compound, system, method, remark, result
Ni(iPr-amd)2 adsorbed on Ni/Si-terminated NiSi(111) precovered with 2.6 Si per nm², "1.54 nm² cell, iPr-amd: N,N'-diisopropylacetamidinate", rev-vdW-DF2, "the surface itself rearranges; the layer rearranges into a higher form than its reference, and a lower one may exist", "shortest Ni-Si distance (adsorbate Ni, surface Si) 2.31 Å; shortest nickel-nickel bond from adsorbate to surface 2.59 Å; shortest N-Si distance (adsorbate N, surface Si) 1.82 Å; largest C-C bond length inside the adsorbate 1.53 Å; largest C-N bond length inside the adsorbate 1.51 Å; largest Ni-N bond length inside the adsorbate 2.17 Å"
Ni(Me-amd)2 adsorbed on Si-terminated NiSi2(111), "Me-amd: N,N'-dimethylacetamidinate", rev-vdW-DF2, -, "shortest Ni-Si distance (adsorbate Ni, surface Si) 2.30 Å; shortest nickel-nickel bond from adsorbate to surface 2.45 Å; shortest N-Si distance (adsorbate N, surface Si) 1.80 Å; largest C-N bond length inside the adsorbate 1.47 Å; C–C bond distance in the adsorbate 1.51 Å; largest Ni-N bond length inside the adsorbate 1.97 Å"